DFT results

bare monoclinic HfO2(001), Ge atom (bonded to 4 H) of intact adsorbed GeH4, coverage 0.95 per nm² by PBEsol ΔSCF on r2SCAN+rVV10 geometries (remark: not checked against measurements; the surface is metastable, as it has a lower form; a 3p hole stands in for the 3d one; at best metastable, as a reacted form is lower) -> shift in Ge 3d5/2 core ionisation energy relative to germanium attached to 4 H in GeH4 gas -0.27 eV